Calculations on P substituting for O in MgH6Cu3O6Cl2 in P-3m1 (1 in 18) with r2SCAN+D4 yield a net spin magnetisation per cell of 8 μ_B and a largest local magnetic moment (spin contribution) of 0.708 μ_B.

With DFT (PBEsol), we obtain for a substitutional Bi impurity at the Se site in tetragonal GeSe2 (germanium diselenide) in #122 (1 out of 32) a net spin magnetisation per cell of 1 μ_B and a largest local magnetic moment (spin contribution) of 0.274 μ_B.

With HSE06 hybrid DFT, we obtain for a neutral Co vacancy in FeRh2Co in I-4m2 (32-atom cell) (remark: doubtful) a net spin magnetisation per cell of 54.23 μ_B.

Calculations on a substitutional Ba impurity at the Ce site in rhombohedral KCeS2 in #166 (1 out of 7) with PBEsol+SOC (remark: doubtful: the moment doesn't fit the electron count, so bands are partly filled on this k-mesh) yield a net spin magnetisation per cell of 4.643 μ_B, a largest local magnetic moment (spin contribution) of 0.753 μ_B and a maximum on-site orbital magnetic moment (absolute value) of 0.723 μ_B.

Calculations on a substitutional F impurity at the O site (next to 4 Mg and 2 Ni) in orthorhombic MgNiO2 in #47 (1 out of 24) with r2SCAN+rVV10 (remark: doubtful) yield a net spin magnetisation per cell of 0.001 μ_B and a largest local magnetic moment (spin contribution) of 1.557 μ_B.

With DFT (PBEsol), we obtain for a neutral F vacancy (next to 1 Al) in H2PbAlO2F3 in P-1 (36-atom cell) a net spin magnetisation per cell of 1 μ_B and a largest local magnetic moment (spin contribution) of 0.104 μ_B.

With r2SCAN+rVV10, we obtain for a substitutional Te impurity at the I site in rhombohedral PbBrI in #166 (1 out of 8) a net spin magnetisation per cell of 1 μ_B and a largest local magnetic moment (spin contribution) of 0.365 μ_B.

With DFT-LDA, we obtain for a substitutional Al impurity at the Zn site (site 2 of 3) in trigonal Mg3Zn3S4Se2 in #156 (1 out of 12) (remark: doubtful: the moment doesn't fit the electron count, so bands are partly filled on this k-mesh) a net spin magnetisation per cell of 0.524 μ_B and a largest local magnetic moment (spin contribution) of 0.041 μ_B.

Calculations on a neutral H vacancy in trigonal Rb2MgFeH6 in #164 (60-atom supercell) with r2SCAN meta-GGA yield a net spin magnetisation per cell of 1 μ_B and a largest local magnetic moment (spin contribution) of 1.169 μ_B.

With DFT (PBEsol), we obtain for a neutral Mn vacancy (site 1 of 2) in triclinic MgMn2P2O8F2 in #2 (30-atom supercell) a net spin magnetisation per cell of 3 μ_B and a largest local magnetic moment (spin contribution) of 2.480 μ_B.

Calculations on Ga substituting for Cd (site 3 of 3) in Cd3Zn2S3Te2 in Cm (1 in 9) with TPSSh (remark: doubtful) yield a net spin magnetisation per cell of 0.500 μ_B and a largest local magnetic moment (spin contribution) of 0.146 μ_B.

Calculations on a neutral interstitial H atom in trigonal K2IrF6 (potassium hexafluoroiridate(IV)) in #164 (27-atom supercell) with GAM yield a net spin magnetisation per cell of 2 μ_B and a largest local magnetic moment (spin contribution) of 0.614 μ_B.

With TM, we obtain for Gd substituting for Hf in cotunnite HfO2 in Pnma (6.25% Gd) (remark: doubtful) a net spin magnetisation per cell of 6.12 μ_B and a largest local magnetic moment (spin contribution) of 6.711 μ_B.

Calculations on Hf substituting for Sr in SrAl4O7 in C2/c (1 in 4) with TM (remark: doubtful: the moment doesn't fit the electron count, so bands are partly filled on this k-mesh) yield a net spin magnetisation per cell of 0.889 μ_B and a largest local magnetic moment (spin contribution) of 0.605 μ_B.

Calculations on a neutral C vacancy in trigonal Hf4Cr2CN5 in #164 (48-atom supercell) with HSE06 hybrid DFT yield a net spin magnetisation per cell of 22.24 μ_B and a largest local magnetic moment (spin contribution) of 2.874 μ_B.

With r2SCAN+D3(BJ), we obtain for a neutral In interstitial in monoclinic In5Ga2P3Sb4 in #8 (42-atom supercell) (remark: doubtful) a net spin magnetisation per cell of 0.065 μ_B and a largest local magnetic moment (spin contribution) of 0.010 μ_B.